First-principles data

Formula  Symmetry  Case  Functional  Remark  Work function [eV]
InSbSe3  -  neutral Va_In defect in a sheet, 35 atoms/cell  LAK  doubtful  6.11
(1 1 0)-oriented MnFePdNi surface  P4mm  7.6 Å slab  optB88-vdW  -  4.39
(1 1 0)-oriented beta1-NiZn surface  -  7.7 Å slab  DFT (PBEsol)  -  4.58
SrGaAl  -  (11-20) surface slab, roughly 11 Å in thickness, outermost Al sites occupied by Sn  DFT (PBE)  -  3.69